Simulation summary

When orthorhombic CaPtGa2 (Cmcm, No. 63) is calculated with PBEsol, the elastic Debye temperature is 257.8 K.

When monoclinic ordered Sr0.5Ca0.5Si0.25Ge0.75N (Pm, No. 6) is calculated with N12, the density of states within about 0.4 eV of the Fermi level is 0.189 states/eV per atom.

When the tetragonal Na4InBr5 (001) surface (I4/m, No. 87) (film 12.2 angstroms in thickness) is calculated with PBEsol, the surface energy is 0.10 J/m².

We ran HSE06 on the (110) surface of VNi2Zn (P4/mmm) (3.6 Å film) (remark: doubtful: it includes the strain energy of another functional's geometry) and found that its surface energy is 2.19 J/m².

We ran AM05 on the neutral Al self-interstitial in monoclinic MnAl5 (P2_1/m, No. 11) (36-atom simulation cell, Al-rich chemical potentials) (remark: doubtful: it includes the strain energy of another functional's geometry) and found that its formation energy is 1.37 eV.

We ran r2SCAN+rVV10 on Cd at the In position in a sheet of ordered In0.5Ga0.5Se0.5Te0.5 (site fraction 1/9) and found that its computed widest gap near the Fermi level is 0.734 eV and its computed gap between filled and empty levels is 0.000 eV.

When monoclinic Zn2PbGeAs4 (C2, No. 5) is calculated with sX-LDA, the computed band gap is 0.19 eV.

When hexagonal Fe6SiGe2 (P-62m, No. 189) is calculated with SevenNet-0 (machine-learned potential) (remark: without LO-TO splitting), the highest zone-center phonon is 320 cm⁻¹.

We ran r2SCAN on a neutral vacancy on the Pu sublattice in cubic plutonium monoselenide (PuSe) (Pm-3m, No. 221) (32-site supercell) and found that its density of states within about 0.4 eV of the Fermi level is 0.869 states/eV per atom, its spin polarisation near the Fermi level is 99.28 %, its net spin moment of the cell is 88 μB and its largest spin moment on one atom is 5.349 μB.

When tetragonal CaY2As2 (P4/mbm, No. 127) is calculated with vdW-DF-cx, the density of states within about 0.2 eV of the Fermi level is 0.294 states/eV per atom.

We ran PBEsol on tetragonal MgHfPt2As2 (I-42d, No. 122) and found that its formation energy is -0.81 eV per atom.

When orthorhombic Pt5PdCo2Ni4 (Imm2, No. 44) is calculated with r2SCAN (remark: doubtful: the run may have ended in a false, metastable or unconverged electronic or spin state), the volume is 13.2 Å³ per atom.